First-principles data

rhombohedral LiSnAs (R-3m) was studied in SCAN (remark: doubtful: it includes the strain energy of another functional's geometry), where its formation energy equals -0.40 eV per atom.
monoclinic benzonitrile (C7H5N) (Pc) was studied in r2SCAN+D3(BJ), where its formation energy equals 0.15 eV per atom.